According to a mean-field microkinetic model on optB88-vdW//rev-vdW-DF2 (worse than guessing on published processes), the thermal ALD process for NiSi2 with NiCl2 as the first precursor and SiH2I2 as the second reactant on Si-terminated NiSi2(111) (doses: 10 Pa for 2 s then 100 Pa for 10 s, with 5 s purges) (remark: this model missed its lab check; growth may be false or begin too cold, as the functionals may put it too far downhill; growth from the precursor alone may be false; some by-products' volatility is assumed; saturation is unsure, as dense layers rebuild the surface; no growth of NiSi2) has a net Ni growth per cycle (200 °C) of 0.00 atoms/nm² and a net Si growth per cycle (200 °C) of -0.0066 atoms/nm². At the level of a mean-field microkinetic model on rev-vdW-DF2 (worse than guessing on published processes), Ni2Si thermal ALD (Ni(CO)4 → SiH3CH3) on Ni-terminated delta-Ni2Si(100) (b < a < c) (doses: 10 Pa for 2 s then 100 Pa for 10 s, with 5 s purges) (remark: this model missed its lab check; growth from the precursor alone may be false; the model has no sink for the precursor's carbon, so any that stays limits growth; saturation is unsure, as dense layers rebuild the surface; unlimited, CVD-like growth from an endless supply of gas, off the film's composition, with solid C favoured) shows a net Ni growth per cycle (100 °C) of 1600 atoms/nm², a net Si growth per cycle (100 °C) of 1300 atoms/nm² and a net Si growth per cycle (200 °C) of 100000 atoms/nm².